At the ωB97M-V/C-PCM//B3LYP-D4 level, the wet-etch reaction in which aqueous HF₂⁻ breaks the Ge-Ge bond of germanium modeled as a Ge(GeH₃)₂F-GeH₃ cluster (3 additional explicit water molecules, 1 M etchant, associative mechanism) (remark: this method missed its lab check; in ωB97M-V/SMD it lies below a neighboring minimum, so is no barrier from that side) shows a Gibbs energy of the second transition state relative to the separated reactants (Ge-F forms, Ge-Ge breaks and H transfer, 25 °C) of 119.8 kJ/mol and a Gibbs energy of the third transition state relative to the separated reactants (H transfer, 25 °C) of 123.9 kJ/mol.
At the r²SCAN-D4/SMD//B3LYP-D4 level, H₃O⁺-mediated Si–Ge bond hydrolysis in SiH₂(GeH₃)–GeH₃ (SiGe cluster model) in aqueous solution (microsolvated by 3 additional H2O, c(etchant) = 1 mol/L, direct path without an adduct) (remark: this method missed its lab check; the change with temperature is unreliable; probably too high, as the hydronium must stay beside the bond; ωB97M-V's barriers for Ge and SiGe are far above those from measured etch rates) shows a log10 of the Eyring rate per bond in s⁻¹ (80 °C, 1 mol/L of etchant) of -12.1 and a log10 of the Eyring rate per bond in s⁻¹ (160 °C, 1 mol/L of etchant) of -9.3.
According to LAK on r²SCAN geometries, an O atom (bonded to 2 In and 2 Zn; 3.28 Å from the defect) at an O vacancy (charge 0; the missing O was bonded to 3 In and 1 Zn; nearest metals In at 1.7 Å, In at 1.8 Å, In at 2.7 Å, Zn at 2.7 Å and In at 3.6 Å) in amorphous mixed oxide of indium, gallium and zinc in the atomic proportions 5:1:3 (remark: such values missed their lab check; a learned potential made the glass) has a quadrupole coupling C_Q of ¹⁷O of 1.81 MHz.
At the transition-state theory on optB88-vdW//r²SCAN+rVV10 level, H2 adsorbed on amorphous TiO2 with 4.1 OH per nm², carrying the product of O-H* + Ru(PhEt)(Et-chd) → O-Ru(PhEt)(Et-chd·H)* (1.46 nm² cell, gas at 10 Pa) (remark: not checked against measurements; one patch of a glass that a learned potential made; the precursor's own reaction is doubtful) shows a log10 of the equilibrium fractional coverage by the intact molecule, ignoring reactions (250 °C) of -7.0.
According to HSE06 on r²SCAN+rVV10 geometries, (Y,Sc):HfO₂, tetragonal P42/nmc, 6.25% Y plus 6.25% Sc cation-site substitution with compensating vacancies on 3.12% of O sites (0 GPa, Hf₂₈Y₂Sc₂O₆₂ quasirandom supercell, single configuration) (remark: the same calculation in r2SCAN+rVV10 missed its lab check; the tetragonal cell is distorted, and is tetragonal only on average) has an energy relative to the polar Pca21 phase of -8.9 meV per formula unit.
At the PBE0-D3(BJ)//ωB97X-D3(BJ) level, the product complex (PC) for the abstraction RuCl₄(g) + SiH₃(g) → RuCl₃(g) + SiH₃Cl(g) (S = 1/2) (remark: not checked against measurements; a ground state's spin is unsure) shows an enthalpy at 298 K relative to the separated reactants of -282.0 kJ/mol.
According to PBE0-D3(BJ)//ωB97X-D3(BJ), the gas-phase ion-pair formation e⁻ + Ti(OMe)3 → Ti(OMe)2⁺ + OCH3⁻ + e⁻ (remark: not checked against measurements) has a thermochemical threshold energy at 0 K of 9.45 eV.
According to PBEsol, the wurtzite polymorph of ZnO (cell relaxed to zero stress) has a lattice constant a of 3.229 Å and a lattice constant c of 5.214 Å.
According to LDA, zb-AlN:Nd with Nd on 33.3% of cation sites (0 GPa, Al₃₂Nd₁₆N₄₈ quasirandom supercell, single configuration) (remark: not checked against measurements) has a lattice constant a of 4.669 Å.
According to r²SCAN+rVV10, the band of the O-H stretch of OH bonded to three Y (6 modes per cell) on hydroxylated bixbyite Y2O3(111), with 3.1 bridging OH per nm² (1.9 nm² cell) (remark: not checked against measurements) has an infrared intensity (per cell, field normal to the surface) of 60 km/mol.
According to rev-vdW-DF2//r²SCAN+rVV10, the removal of one surface atom as Mo(g) on initially bare Mo(100), after adsorbing 1.3 S per nm² (0.79 nm² cell) (remark: not checked against measurements; a rebuilt layer, which a real surface needn't reach; an upper bound; r2SCAN+rVV10's magnetism here may be an artefact) has a removal energy (at the easiest site found, with any ligands taken from the surface) of 7.10 eV.
At the PBEsol level, a (100) superlattice of rutile TiO2 and HfO2 (1 and 1 cation planes in turn, stress-free, space group Cmm2, the ideal rutile cell's axes, single domain at 0 K and fixed strain) (remark: the same calculation in r2SCAN+rVV10 missed its lab check; the cell is polar, so this may be a frozen ferroelectric's response; its symmetry isn't settled; undoped rutile TiO2 comes out much too soft) shows a permittivity between fields of ±1 MV/cm (normal to the layers) of 37.8, a polarization induced by 1 MV/cm (normal to the layers) of 3.26 μC/cm² and an energy density stored at 1 MV/cm (normal to the layers) of 1.64 J/cm³.
According to r2SCAN, wurtzite AlN doped with 16.7% Cr on the cation sites (stress-free, Al₄₀Cr₈N₄₈ SQS supercell, one configuration, monodomain) (remark: not checked against measurements; the gap is narrow, which makes responses unsure) has an elastic constant C11 of 323 GPa, an elastic constant C12 of 189 GPa, an elastic constant C13 of 132 GPa, an elastic constant C33 of 288 GPa and an elastic constant C44 of 108 GPa.
At the DD-r²SCAN level, a missing zinc atom in IGZO (InGaZnO₄) (P2/m) (ordered cations, spin moment of 0 μB in the 0 charge state and 1 μB in the -1 charge state, with the 0 state in a metastable geometry) (remark: one charge is never the lowest (negative U); may be a broken-symmetry spin state) shows a transition level above valence band (0/-1) of 1.37 eV and a transition level below conduction band (0/-1) of 2.71 eV.
At the transition-state theory on r²SCAN+rVV10 level, MoCl5 adsorbed on a full inhibitor layer of HCOOH (bound by HCOOH + NH2* → CHO2* + NH3; 4.3 per nm²), less one molecule per cell, on amorphous Si3N4 with 4.3 NH2 and 4.3 NH per nm² (1.16 nm² cell, gas at 10 Pa) (remark: not checked against measurements; one patch of a glass that a learned potential made; the slab has a lower form; with estimated vibrations) shows a log10 of the equilibrium fractional coverage by the intact molecule, ignoring reactions (400 °C) of -4.0.
According to scalar-relativistic Hartree-Fock, a single gas-phase pair of neutral Ru and Xe atoms (lowest state found, impact parameter b = 0, vs. Ecm) (remark: not checked against measurements) has a distance of closest approach (at 1 eV) of 2.633 Å, a distance of closest approach (at 3 eV) of 2.259 Å, a distance of closest approach (at 10 eV) of 1.877 Å, a distance of closest approach (at 30 eV) of 1.566 Å, a distance of closest approach (at 100 eV) of 1.255 Å and a distance of closest approach (at 300 eV) of 0.986 Å.